First-principles data

Calculations on an In atom (bonded to 5 O; 2.80 Å from the defect) at an O vacancy holding two H (charge +2; as one H on metal and a hydroxyl; the missing O was bonded to 1 In and 2 Ga; nearest metals Ga at 1.9 Å, Ga at 2.1 Å, In at 2.3 Å, Zn at 2.9 Å and Zn at 3.1 Å) in amorphous InGaZnO4 with LAK on r²SCAN geometries (remark: such values missed their lab check, which had only other elements; a learned potential made the glass; includes a lasting rearrangement of the glass) yield a C_Q(¹¹⁵In) of -254 MHz. With LAK on r²SCAN geometries, we obtain for an In atom (neighbours O at 2.07, 2.10, 2.11, 2.13 and 2.34 Å; nearest metal Zn at 2.94 Å; 2.56 Å from the defect) at interstitial H (charge +1; as a hydroxyl; nearest metals In at 2.6 Å, Ga at 2.6 Å, In at 2.8 Å, In at 3.1 Å and In at 3.1 Å) in amorphous indium gallium zinc oxide with an atomic ratio of In:Ga:Zn = 3:2:1 (remark: such values missed their lab check, which had only other elements; a learned potential made the glass; includes a lasting rearrangement of the glass) a C_Q(¹¹⁵In) of 106 MHz and an EFG asymmetry parameter η of 0.63. Calculations on an In atom (bonded to 5 O at 2.10 to 2.25 Å) in amorphous In-Ga-Zn oxide (In:Ga:Zn = 2:1:2) (defect-free, quenched sample 1) with r²SCAN with semicore states (remark: such values missed their lab check, which had only other elements; a learned potential made the glass) yield a C_Q(¹¹⁵In) of 213 MHz. With r2SCAN, we obtain for an In atom (bonded to 6 O; 3.90 Å from the defect) at an O vacancy (charge +2; the missing O was bonded to 4 In and 1 Zn; nearest metals Zn at 2.2 Å, In at 2.5 Å, In at 2.6 Å, In at 2.7 Å and In at 2.8 Å) in amorphous oxide of In and Zn in the atomic ratio 5:1 (remark: such values missed their lab check, which had only other elements; a learned potential made the glass) a C_Q(¹¹⁵In) of 195 MHz and an EFG asymmetry parameter η of 0.52. Calculations on an In atom (bonded to 6 O; 2.25 Å from the defect) at an O vacancy holding one H (charge -1; as H on metal; the missing O was bonded to 1 In, 2 Ga and 1 Zn; nearest metals Ga at 1.8 Å, In at 2.0 Å, In at 2.2 Å, Zn at 2.5 Å and In at 3.2 Å) in amorphous indium gallium zinc oxide with an atomic ratio of In:Ga:Zn = 1:2:1 with LAK on r²SCAN geometries (remark: such values missed their lab check, which had only other elements; a learned potential made the glass; the structure isn't a minimum in HSE06; metals trap two of the electrons, and in HSE06 such forms are almost never as stable as charge +1) yield a C_Q(¹¹⁵In) of -131 MHz. With LAK on r²SCAN geometries, we obtain for an In atom (bonded to 6 O; 3.97 Å from the defect) at interstitial H (charge +1; as a hydroxyl; nearest metals Zn at 2.4 Å, Zn at 2.5 Å, Ga at 2.6 Å, In at 2.7 Å and In at 2.8 Å) in amorphous indium gallium zinc oxide with an atomic ratio of In:Ga:Zn = 4:2:3 (remark: such values missed their lab check, which had only other elements; a learned potential made the glass; the sign means little, as η is near 1) a C_Q(¹¹⁵In) of -149 MHz. With LAK on r²SCAN geometries, we obtain for an In atom (bonded to 6 O; 2.22 Å from the defect) at an O vacancy (charge +2; the missing O was bonded to 3 In and 1 Zn; nearest metals In at 2.2 Å, In at 2.2 Å, In at 2.4 Å, Zn at 2.9 Å and In at 3.6 Å) in amorphous indium gallium zinc oxide with an atomic ratio of In:Ga:Zn = 2:1:1 (remark: such values missed their lab check, which had only other elements; a learned potential made the glass; includes a lasting rearrangement of the glass) a C_Q(¹¹⁵In) of -149 MHz. Calculations on an In atom (bonded to 6 O; 3.84 Å from the defect) at an O vacancy holding one H (charge +1; as H on metal; the missing O was bonded to 3 In and 1 Zn; nearest metals In at 2.0 Å, In at 2.4 Å, In at 2.5 Å, Zn at 2.9 Å and In at 3.4 Å) in amorphous In-Ga-Zn oxide (In:Ga:Zn = 5:1:3) with HSE06 on r²SCAN geometries (remark: such values missed their lab check, which had only other elements; a learned potential made the glass; the structure isn't a minimum in HSE06) yield a C_Q(¹¹⁵In) of -107 MHz. Calculations on an In atom (bonded to 5 O; 2.56 Å from the defect) at interstitial H (charge -1; as a hydroxyl; nearest metals Ga at 2.3 Å, In at 2.4 Å, In at 2.6 Å, Zn at 2.7 Å and In at 2.7 Å) in amorphous indium gallium zinc oxide with an atomic ratio of In:Ga:Zn = 4:1:1 with HSE06 on r²SCAN geometries (remark: such values missed their lab check, which had only other elements; a learned potential made the glass; metals trap two of the electrons, and in HSE06 such forms are almost never as stable as charge +1) yield a C_Q(¹¹⁵In) of -330 MHz. Calculations on an In atom (bonded to 5 O at 2.09 to 2.31 Å) in amorphous oxide of In and Zn in the atomic ratio 1:2 (defect-free, melt-quenched sample 1) with r²SCAN with semicore states (remark: such values missed their lab check, which had only other elements; a learned potential made the glass) yield a C_Q(¹¹⁵In) of -181 MHz. With LAK on r²SCAN geometries, we obtain for an In atom (bonded to 5 O; to 6 O without the defect; 3.92 Å from the defect) at an O vacancy (charge +2; the missing O was bonded to 1 In and 2 Ga; nearest metals In at 2.1 Å, Ga at 2.2 Å, Ga at 2.3 Å, Ga at 2.7 Å and Ga at 3.2 Å) in amorphous oxide of In and Ga in the atomic ratio 1:1 (remark: such values missed their lab check, which had only other elements; a learned potential made the glass; includes a lasting rearrangement of the glass) a C_Q(¹¹⁵In) of -208 MHz. Calculations on an In atom (bonded to 6 O at 2.11 to 2.61 Å) in amorphous In-Ga oxide (In:Ga = 3:1) (defect-free, quenched sample 4) with HSE06 on r²SCAN geometries (remark: such values missed their lab check, which had only other elements; a learned potential made the glass) yield a C_Q(¹¹⁵In) of 277 MHz. Calculations on an In atom (bonded to 6 O; to 5 O without the defect; 2.74 Å from the defect) at interstitial H (charge -1; as a hydroxyl; nearest metals In at 2.7 Å, In at 2.7 Å, In at 2.9 Å, In at 3.1 Å and Zn at 3.1 Å) in amorphous oxide of In and Zn in the atomic ratio 1:1 with r2SCAN (remark: such values missed their lab check, which had only other elements; a learned potential made the glass; it may ionize in a larger cell; metals trap two of the electrons, and in HSE06 such forms are almost never as stable as charge +1; includes a lasting rearrangement of the glass) yield a C_Q(¹¹⁵In) of -310 MHz and an EFG asymmetry parameter η of 0.56. Calculations on an In atom (bonded to 5 O; to 6 O without the defect; 2.10 Å from the defect) at an O vacancy (charge +2; the missing O was bonded to 4 In; nearest metals In at 2.1 Å, In at 2.2 Å, In at 2.9 Å, In at 3.0 Å and In at 3.9 Å) in amorphous-phase In<sub>2</sub>O<sub>3</sub> with LAK on r²SCAN geometries (remark: such values missed their lab check, which had only other elements; a learned potential made the glass) yield a C_Q(¹¹⁵In) of 218 MHz. With r²SCAN with semicore states, we obtain for an In atom (bonded to 6 O at 2.07 to 2.62 Å) in amorphous oxide of In and Ga in the atomic ratio 2:1 (defect-free, melt-quenched sample 1) (remark: such values missed their lab check, which had only other elements; a learned potential made the glass) a C_Q(¹¹⁵In) of 294 MHz. With r²SCAN with semicore states, we obtain for an In atom (bonded to 6 O at 2.06 to 2.55 Å) in amorphous indium gallium zinc oxide with an atomic ratio of In:Ga:Zn = 1:1:4 (defect-free, melt-quenched sample 3) (remark: such values missed their lab check, which had only other elements; a learned potential made the glass; the sign means little, as η is near 1) a C_Q(¹¹⁵In) of 248 MHz.